Simulation summary

transition-state theory with Eckart tunneling on r2SCAN-D4//ωB97X-D3(BJ) run on Ti(CH₃)Cl₃ + Si₂Cl₆ → Ti(SiCl₃)(CH₃)Cl₂ + SiCl₄ (silylation, gas phase) (remark: not checked against measurements) finished: log10 of the rate constant in cm³ molecule⁻¹ s⁻¹ (100 °C, high-pressure limit) = -46.5, log10 of the rate constant in cm³ molecule⁻¹ s⁻¹ (200 °C, high-pressure limit) = -40.1, log10 of the rate constant in cm³ molecule⁻¹ s⁻¹ (300 °C, high-pressure limit) = -35.8, log10 of the rate constant in cm³ molecule⁻¹ s⁻¹ (400 °C, high-pressure limit) = -32.8
harmonic transition-state theory on optB88-vdW//rev-vdW-DF2 run on dissociation RuF₅* → RuF₄* + F* on the mixed Ru/Si-terminated RuSi(110) surface (CsCl structure) precovered with 16.5 Ru atoms per nm², 0.97 nm² cell (remark: the same calculation in rev-vdW-DF2 missed its lab check on clean surfaces' barriers; the program warned about an electronic state; it may split as it lands; may be too fast, as any rise to the separated fragments isn't counted) finished: log10 of the forward rate constant in s⁻¹ (200 °C) = 9.6, log10 of the forward rate constant in s⁻¹ (300 °C) = 10.3, log10 of the forward rate constant in s⁻¹ (400 °C) = 10.8
DD-RSH-CAM run on MgZn₇Se₈ in F4̄3m, tin at the magnesium position, an ordered alloy finished: transition level above valence band (+2/+1) = 1.84 eV, transition level below conduction band (+2/+1) = 1.36 eV, transition level above valence band (+1/0) = 2.10 eV, transition level below conduction band (+1/0) = 1.11 eV
DFT (PBEsol) run on Pca2₁ HfO₂ with 6.25% Gd on cation sites, compensated by vacancies on 1.56% of O sites, (111) film at +2% biaxial strain, one quasi-random Hf30Gd2O63 cell, uniform polarization reversal through the tetragonal structure (remark: not checked against measurements; the tetragonal structure is no minimum here, so the path may pass by others) finished: switching barrier = 50.3 meV per formula unit, energy of the reversed state relative to the start, with the dopants left in place = 16.2 meV per formula unit, spontaneous polarization (half the charge switched along c) = 44.1 μC/cm²
ωB97M-V//ωB97X-D3(BJ) run on gaseous AsH(NEtMe)2, name: bis(ethylmethylamino)arsine (remark: not checked against measurements) finished: vertical ionization energy = 7.74 eV, adiabatic ionization energy = 7.25 eV
ωB97M-V//r2SCAN+rVV10 run on F-covered bixbyite In₂O₃(111) with 3.4 F atoms per nm², ligand transfer F* + SiHCl(CH3)2 → Cl* + SiHF(CH3)2, which hands Cl to a top In atom (originally bonded to 3 O and 3 F), 1.78 nm² cell (remark: not checked against measurements; the reagent may bind far more strongly at the surface's O) finished: adsorption energy before reaction (negative if bound) = -0.53 eV
rev-vdW-DF2 run on hydroxylated monoclinic HfO₂(1̄11) slab carrying 2.3 bridging and 2.3 terminal OH groups per square nanometer, band of the bend of CH bonded to two C and Ru (the 2nd highest in wavenumber of 6 such; one mode per cell) at the reacting site after the step O-H* + RuCp2 → O-Ru(C5H5)* + CpH, 1.3 nm² cell (remark: such values missed their lab check in r2SCAN+rVV10; the product may have lower forms) finished: harmonic wavenumber = 1228 cm-1
transition-state theory on PBEsol with r2SCAN+rVV10's prefactor run on Nb adatom on Mo(211) (remark: the same calculation in r2SCAN+rVV10 missed its lab check on barriers; the prefactor is assumed, and may be tenfold off) finished: rate per path of exchange with a surface atom (25 °C) = 2.2e-09 s⁻¹, rate per path of exchange with a surface atom (100 °C) = 3.7e-05 s⁻¹, rate per path of exchange with a surface atom (250 °C) = 2.5 s⁻¹, rate per path of exchange with a surface atom (400 °C) = 1200 s⁻¹